Q: What does PBE0-D3(BJ) give for the gas-phase reaction Sr(iPrCp)2 → Sr(iPrCp) + iPrCp?
A: The shortest Sr–C bond distance to the departing ligand in the reactant is 2.768 Å, the r_max(Sr–C), leaving ligand, reactant is 2.788 Å, the cumulative Wiberg-Mayer bond order of the leaving ligand to the remaining fragment is 0.33, the Bader charge of the leaving ligand in the reactant is -0.76 e and the electronic dissociation energy to unrelaxed fragments is 391 kJ mol⁻¹.